Simulation summary

Task: estimate the PBEsol result for Cu₁₂AsSe₅ (#1).
Answer: volume 15.9 Å³ per atom

Task: estimate the HSE06 result for AgIr(SO4)2 (C2/m).
Answer: calculated band gap 3.66 eV

Q: What does r²SCAN, averaged at 300 K, over all directions give for MgZnO₂ (#129)?
A: The mean hole mass is 0.89 mₑ.

Q: What does r2SCAN give for Cs2CuPdI5 (P4/mmm)?
A: The shear modulus is 8 GPa and the Young's modulus is 20 GPa.

Q: What does r2SCAN give for a Ta₃Re₄Al(114) slab (#139)?
A: The surface energy is 3.11 J/m².

Task: estimate the r2SCAN result for Li2BeSiSe4 (I-4).
Answer: volume 21.1 Å³ per atom

Task: estimate the r2SCAN result for a Fe₄Ni₅Al₁₀(120) slab (#83).
Answer: surface energy 1.94 J/m²

Q: What does r²SCAN+U give for CoSiO₃ (#148)?
A: The calculated band gap is 3.27 eV.

Q: What does r²SCANh give for WSb₂O₆ (#1)?
A: The formation energy is -1.80 eV per atom.

Q: What does r2SCAN give for TlLuO₂ (#166)?
A: The formation energy is -2.56 eV per atom.

Task: estimate the derived from HSE06, and from the study of a defect (r²SCAN, against HSE06's band edges, with one trapped carrier's self-interaction removed), and from the study of a defect (r²SCAN, against HSE06's band edges) result for interstitial H in Li2Ga2TiGeO8 (P212121).
Answer: formation energy of H⁺ at hydrogen's donor level 1.43 eV

Q: What does r²SCAN+rVV10 give for the (100) surface of IrAsTe (P213)?
A: The ionization potential is 5.08 eV.

Task: estimate the r2SCAN result for K₄Zn₅W₆O₂₅ (#146).
Answer: volume 16.7 Å³ per atom

Q: What does HSE06 give for Sn2SeS (Pmc21)?
A: The calculated least direct gap is 1.38 eV and the calculated band gap with spin-orbit coupling is 0.86 eV.

Q: What does HSE06 give for CaBi₄O₉ (#13)?
A: The calculated least direct gap is 2.38 eV and the calculated band gap with spin-orbit coupling is 2.10 eV.

Task: estimate the r²SCAN+rVV10 result for Li₃SbSe₄ (#31).
Answer: net magnetic moment 0.00 μB per atom

Task: estimate the HSE06 result for LiVMoO₆ (#11).
Answer: calculated band gap 4.08 eV

Task: estimate the r2SCAN result for CaLaInSnO₆ (#7).
Answer: shear modulus 72 GPa and Young's modulus 187 GPa

Task: estimate the r²SCAN+rVV10 result for Mg₄Te₃Se (#155).
Answer: volume 38.9 Å³ per atom

Task: estimate the r2SCAN result for a KSr₇Ir₄Ta₄O₂₄(001) slab (#81).
Answer: surface energy 1.37 J/m²

Task: estimate the PBEsol result for Ti3Al6Ge (Cmmm).
Answer: formation energy -0.38 eV per atom

Task: estimate the r²SCAN+rVV10 result for a NaMg₂GaTe₄(001) slab (#12).
Answer: ionization potential 4.18 eV

Q: What does r²SCAN+U give for Cu₂ZrO₄ (#88)?
A: The net magnetic moment is 0.00 μB per atom.

Task: estimate the PBEsol result for MoOsB₂ (#44).
Answer: net magnetic moment 0.00 μB per atom

Task: estimate the HSE06 result for CaSn₃F₁₂ (#2).
Answer: calculated least direct gap 4.97 eV and calculated band gap with spin-orbit coupling 4.91 eV

Q: What does r²SCAN+rVV10 give for Pd₂Cd₃ (#213)?
A: The shear modulus is 21 GPa and the Young's modulus is 61 GPa.

Q: What does r²SCAN+rVV10 give for Sr2InSb2F (P42/mcm)?
A: The volume is 29.6 Å³ per atom.

Q: What does r2SCAN give for ZnGa₂GeAs₄ (#82)?
A: The binding energy of a hydrogen-like donor is 2.6 meV, the orbital radius of a hydrogen-like donor is 188.5 Å and the static permittivity that screens a point charge is 14.8.

Q: What does derived from a search for surface states (r²SCAN) give for Mg₃Be₆Ga₈Al₂N₁₆ (#164)?
A: The share of the crystal's semilocal gap that the face keeps is 90 %.

Q: What does r2SCAN give for a TlBi₇In₃IrTa₄O₂₈(011) slab (#1) (remark: may be polar)?
A: The surface energy is 0.83 J/m².

Q: What does DD-RSH-CAM with spin-orbit coupling give for Ba₂HfO₄ (#139)?
A: The calculated band gap is 6.08 eV.

Q: What does HSE06 give for Ag₁₅Be₈AuGe₈O₃₂ (#82)?
A: The calculated band gap is 1.68 eV.